DFT results

Compound, Space group, Method, Result
BaCuB2O5, C2, r²SCAN, m(Cu) 0.67 μB
Au₇Zn₂, P3̄m1, r²SCAN, average QTAIM charge of Au -0.20 e; average QTAIM charge of Zn 0.70 e
Ti₅TaRu₆, Immm, r²SCAN, shortest Ti–Ru bond length 2.65 Å; shortest Ta–Ru bond length 2.68 Å
Cs₃SbO₄, Pnma, r2SCAN+rVV10, average electron effective mass 0.47 m₀